Calculated properties

| Crystal | Functional | Mg height above the topmost atoms of the clean surface [Å] | off-site displacement of Mg [Å] | r(Mg–nearest Mo) [Å] | Bader net atomic charge Q(Mg) [e] | Maximum atomic displacement d_max in the host [Å] |
|---|---|---|---|---|---|---|
| single Mg-for-Mo substitution in the uppermost atomic plane of Mo(111) | rev-vdW-DF2 | 0.48 | 0.48 | 2.87 | 1.17 | 0.08 |